Computed values

At the PET-OMat-S (machine-learned potential) level, a neutral Hf vacancy (6-fold site) in Hf5IrGa2 (Fmmm) (32-atom cell, from the pure elements) shows a formation energy E_f of 2.35 eV.
At the r2SCAN level, a neutral Zn vacancy (site 1 of 2) in ZrPt5Zn4 (P4/mmm) (40-atom cell, from the pure elements) shows a formation energy E_f of 1.61 eV.
At the r2SCAN level, a neutral vacant Ag site (Va_Ag) in rhombohedral Ag1 Mg4 Pd2 Rh1 (R3̄m) (32 atoms per supercell, pure elements as reference) shows a formation energy E_f of 0.52 eV.
According to PBEsol, a neutral vacant Si site (Va_Si) (next to 5 Si, 4 Ti and 1 W) in orthorhombic Si8 Ti3 W1 (C222) (24 atoms per supercell, pure elements as reference) has a formation energy E_f of 2.32 eV.